First-principles data

Task: estimate the r²SCAN result for tetragonal Sc11Ge10 [I4/mmm, #139].
Answer: modulus of rigidity 57 GPa and Young's modulus E 142 GPa

Task: estimate the r²SCAN result for SrScIO6 [P-31c].
Answer: modulus of rigidity 44 GPa and Young's modulus E 114 GPa

Q: What does r2SCAN+rVV10 give for monoclinic ordered Sb2Se1.5S1.5 [P21/m, #11]?
A: The modulus of rigidity is 14 GPa and the Young's modulus E is 36 GPa.

Task: estimate the r²SCAN result for rhombohedral GaCrO3 [R-3, #148].
Answer: modulus of rigidity 107 GPa and Young's modulus E 278 GPa

Q: What does r2SCAN+U give for tetragonal FeOF [P42/m, #84]?
A: The modulus of rigidity is 67 GPa and the Young's modulus E is 173 GPa.

Task: estimate the r²SCAN result for rhombohedral Zr3N2 [R-3c, #167].
Answer: modulus of rigidity 122 GPa and Young's modulus E 306 GPa

Q: What does r2SCAN+U give for MnGa(BO3)2 [P-1]?
A: The modulus of rigidity is 98 GPa and the Young's modulus E is 250 GPa.

Q: What does r2SCAN+rVV10 give for rhombohedral CaPb3Te4 [R-3m, #166]?
A: The modulus of rigidity is 26 GPa and the Young's modulus E is 65 GPa.